Computed values

With HSE06-D3(BJ)//r2SCAN+rVV10, we obtain for the reaction O-BF2* + H2O → O-BF(OH)* + HF (co-reactant's ligand exchange; following O-H* + BF3 → O-BF2* + HF; the grafted B is bonded to one O of the surface) on α-cristobalite SiO2(101) with 4.9 single silanols per nm² (1.63 nm² cell) (remark: r2SCAN+rVV10 missed its lab check on barriers) a forward barrier from the adsorbed state of 0.81 eV, a transition-state energy relative to the separated reactants of -0.10 eV, a reverse activation barrier Ea,r with respect to the adsorbed products of 0.36 eV and an overall barrier Eb (biggest climb from any state to a downstream state, up to and including desorption) of 0.94 eV.